Simulation summary

We ran hybrid DFT (HSE06) on K2NiF4-type Ca₂GeO₄ (+1% uniaxial strain along [110]) and found that its calculated minimum direct band gap is 5.580 eV, its energy difference ΔE with respect to the unstrained lattice is 0.716 meV/atom and its uniaxial stress (+ tensile, − compressive) is 2.178 GPa. We ran DFT (PBEsol) on Pb5S2Se2Te (C2/m) (-0.75% uniaxial strain along [010]) and found that its volume per atom is 28 Å³ per atom. When Nb₂TaTi₃GeSi₂ (Imm2) is calculated with DFT (r2SCAN), the volume per atom is 16 Å³ per atom. We ran hybrid DFT (HSE06) on CoErC (P4₂/mmc) and found that its total magnetic moment per atom is 1.6 μB/atom. When Ni₂CoWMoSi₄ (C2) is calculated with DFT (PBEsol), the DOS near EF (about ±0.4 eV) is 0.518 states/eV per atom. When MoTlF6 (Fm-3m) is calculated with WC, the calculated band-gap energy is 0.0 eV. We ran DFT (LDA) on BiSO (I4/mmm) (remark: without LO-TO splitting) and found that its ω_max(Γ) is 501 1/cm. When GaPu (R3̄m) is calculated with DFT (PBEsol) (remark: not the ground state), the volume per atom is 19 Å³ per atom. We ran hybrid DFT (HSE06) on Zr₄Se₂TeS₅ (Cm) and found that its calculated band-gap energy is 0.9 eV. When VZr₂HfN₄ (Cm) (+1.5% uniaxial strain along [100], other dimensions held) is calculated with DFT (r2SCAN), the DOS near EF (about ±0.4 eV) is 0.273 states/eV per atom, the largest local spin magnetic moment μ_spin is 1.906 Bohr magnetons, the energy difference ΔE with respect to the unstrained lattice is 3.512 meV/atom and the uniaxial stress (+ tensile, − compressive) is 6.639 GPa. When V₂TaHfC₄ (C2/m) (+1.5% uniaxial strain along [100]) is calculated with DFT (r2SCAN), the distance from Hf to its farthest first-shell neighbor is 2.257 Å and the average strain perpendicular to the loading direction is -0.325 %. When β-Si₃N₄ is calculated with r²SCAN+rVV10, the mh* (harmonic average over directions) is 1.002 m0.